DFT results

hexagonal AuAl intermetallic (space group P-6m2, #187), Sn-on-Al substitution, substitution level 1/12 | HSE (remark: doubtful) | substitution energy E_sub 0.86 eV
Ba2Si (space group Pnma) | SevenNet-0+D3(BJ) (machine-learned potential) (remark: doubtful: it relaxed to a cell whose proportions differ from the given one's by over 8%) | atomic volume 37.5 Å³/atom
monoclinic ZnGa2Se3Te (space group C2, #5) | HSE | directionally averaged hole effective mass (harmonic mean) 0.336 m_e
Ba2CN2I2 (space group C2/m), neutral I-on-C antisite, 28-atom cell | DD-r2SCANH | calculated energy of the lowest unoccupied state relative to the highest occupied state 3.004 eV | total spin magnetic moment of the cell 1 μ_B | largest local spin magnetic moment μ_spin 0.333 μ_B
MgLa2GeO6 (space group R-3), In substituting for Ge, 1 in 4 | DD-RSH-CAM | calculated energy of the lowest unoccupied state relative to the highest occupied state 0.000 eV | total spin magnetic moment of the cell 1 μ_B | largest local spin magnetic moment μ_spin 0.127 μ_B
orthorhombic titanium chromium nitride (Ti3Cr2N5) (space group Immm, #71) | r²SCAN | calculated Eg 0.00 eV
L21 ZrCu2In (1 1 0), 4.5 Å slab | r2SCAN+SOC | N(E) within ~0.2 eV of EF 0.696 states/eV per atom
orthorhombic LaCo2AsN (space group Cmcm, #63) | GGA-PBEsol | atomic volume 14.0 Å³/atom
LaYNi4Ga2 (space group P-6m2), neutral Ga interstitial, 32-atom cell | r²SCAN | maximum atomic displacement in the host lattice 2.657 Å
hexagonal lithium carbide (LiC6) (space group P6/mmm, #191), (10-10) face, 7.5 Å slab | DFT-LDA (remark: doubtful: it includes the strain energy of another functional's geometry) | surface energy σ 4.23 J m-2
CdZn5S3Se3 (space group R3), neutral S vacancy (site 1 of 3), 24-atom cell | ωB97X | calculated largest gap near EF 6.813 eV | calculated energy of the lowest unoccupied state relative to the highest occupied state 6.813 eV
tetragonal cesium calcium fluoride (Cs2CaF4) (space group I4/mmm, #139) | GGA-PBEsol | atomic volume 21.0 Å³/atom